Compound, Symmetry, System, Method, Result
Co3NiSi4, R3, "+2% biaxial strain in the (11-20) plane, other dimensions held", LDA, DOS within ~0.2 eV of E_F 0.400 states/eV per atom; strain energy E_s 13.80 meV/atom; mean in-plane normal stress in the tension-positive convention 10.03 GPa
Ti3V2N5, Immm, -1.5% [100] uniaxial strain, r²SCAN, DOS within ~0.2 eV of E_F 0.623 states/eV per atom; strain energy E_s 3.032 meV/atom; longitudinal stress in uniaxial tension (+) or compression (−) -6.749 GPa
LaIrSi3, I4mm, -, GGA-PBE, DOS within ~0.2 eV of E_F 0.313 states/eV per atom
tetragonal WSi2, I4/mmm, -, rSCAN, DOS within ~0.2 eV of E_F 0.074 states/eV per atom